Calculated properties

Q: What does DFT-r2SCAN give for Y₂Ni₁₂As₇ (P-6, No. 174)?
A: The volumetric mass density is 8.20 g/cm³, the decomposition energy (negative if stable) is -6 meV atom⁻¹, the cohesive energy (E_coh) is 4.56 eV atom⁻¹ and the Fermi-level density of states is 0.51 per eV per atom.